Task: estimate the r2SCAN result for a (1 0 0) slab of SrFeRhAs2 (I-4m2, No. 119) (slab thickness = 6.0 Å).
Answer: theoretical band gap 0.00 eV

Q: What does PBEsol give for a neutral vacancy on the copper sublattice in Mo5CuAl2 (P-4m2, No. 115) (32-site supercell, all Δμ = 0 relative to the elemental phases)?
A: The formation energy is 1.48 eV.

Task: estimate the HSE06 result for Ni4Cu4AlIn5 (Amm2, No. 38).
Answer: density of states within about 0.4 eV of the Fermi level 0.265 states/eV per atom

Task: estimate the HSE06 result for a neutral vacancy on the oxygen sublattice (3-fold site) in ScBiRu2O6 (R3, No. 146) (30-site supercell, all Δμ = 0 relative to the elemental phases) (remark: doubtful: it includes the strain energy of another functional's geometry).
Answer: formation energy 3.96 eV

Q: What does HSE06 give for antimony incorporated on the bismuth sublattice (11-fold site) in a sheet of CuBi (1 of 16 replaced) (remark: doubtful)?
A: The density of states within about 0.4 eV of the Fermi level is 0.269 states/eV per atom.

Task: estimate the HSE12 result for Mg2HgSe3 (Cc).
Answer: theoretical band gap 2.48 eV

Task: estimate the EAM (force field) result for CoNiCu (P4/nmm).
Answer: volume 11.3 Å³/atom

Q: What does MACE-MPA-0+D3(BJ) (machine-learned potential) give for a two-dimensional crystal of Mo2S2SeTe (Cm, No. 8) (1-layer-thick film)?
A: The formation energy is -0.60 eV/atom.

Task: estimate the optPBE-vdW result for Ti4Mo3 (Cm, No. 8).
Answer: density of states within about 0.2 eV of the Fermi level 1.182 states/eV per atom

Task: estimate the r2SCAN result for a (1 1 0) slab of anatase TiO2 (I41/amd, No. 141) (slab thickness = 6.7 Å).
Answer: surface energy 1.53 J/m2
Measurements on TiO2 (anatase, I41/amd) find a mean surface energy of 0.7 J/m².

Task: estimate the PBEsol result for a neutral vacancy on the phosphorus sublattice in B4PAs2Sb (Pmm2, No. 25) (supercell of 32 atoms).
Answer: theoretical gap between filled and empty levels 0.000 eV

Q: What does PBEsol give for phosphorus incorporated on the tellurium sublattice (site 1 of 3) in La2SbTe3 (P4/nmm, No. 129) (4.17% P substitution)?
A: The density of states within about 0.4 eV of the Fermi level is 0.228 states/eV per atom.

Q: What does PBEsol give for a (1 0 0) slab of AlSb (P42/mnm, No. 136) (slab thickness = 11.2 Å)?
A: The ionization energy is 5.01 eV.
Experimentally, AlSb (F-43m) has an ionisation energy of 5.2 eV.

Task: estimate the HLE16 result for a (1 1 1) slab of Cs2CeCl6 (Fm-3m, No. 225) (slab thickness = 6.1 Å).
Answer: ionization energy 8.64 eV

Q: What does TPSS give for a (0 1 0) slab of KCl2 (C2/m, No. 12) (slab thickness = 6.5 Å)?
A: The ionization energy is 5.68 eV.

Task: estimate the HSE06 result for a (1 0 1) slab of SrRh2As2 (I4/mmm, No. 139) (slab thickness = 19.1 Å) (remark: doubtful: it includes the strain energy of another functional's geometry).
Answer: surface energy 0.78 J/m2

Q: What does r2SCAN give for a neutral vacancy on the zinc sublattice (site 3 of 5) in Hg2Zn5S6Se (P1, No. 1) (28-site supercell, all Δμ = 0 relative to the elemental phases)?
A: The formation energy is 4.15 eV.

Task: estimate the HSE06 result for Hf4NiGe4 (C2/m).
Answer: theoretical band gap 0.00 eV

Q: What does mBEEF give for the (110) surface of Hf2FeIn (P4/mmm) (10.7 Å film) (remark: doubtful: it includes the strain energy of another functional's geometry)?
A: The surface energy is 1.50 J/m2.

Q: What does SevenNet-0+D3(BJ) (machine-learned potential) give for MgZrO3 (I4/mcm, No. 140)?
A: The formation energy is -2.77 eV/atom.

Task: estimate the SevenNet-0 (machine-learned potential) result for VMoIr10 (Imm2, No. 44).
Answer: shear modulus (Hill average) 72.28 GPa, Young's modulus (Hill average) 201.5 GPa, highest zone-centre vibration of the computed cell 212.8 cm⁻¹, energy of mixing from MoIr5 and VIr5 in the P-62m structure 2.290 meV/atom, Poisson's ratio (Hill average) 0.394 and longitudinal speed of sound in a polycrystal 4.567 km/s

Task: estimate the SevenNet-l3i5 (machine-learned potential) result for Hf2ZrCo (Cmc21, No. 36).
Answer: volume 19.5 Å³/atom

Q: What does r2SCAN give for a (1 1 0) slab of Ba3Ga4Si2 (C2/m, No. 12) (slab thickness = 8.1 Å)?
A: The surface energy is 0.85 J/m2.

Task: estimate the mBJ result for Mg substituting for Hf in monoclinic HfO2 (P21/c) (25% Mg).
Answer: net spin moment of the cell 2 μB and largest spin moment on one atom 0.757 μB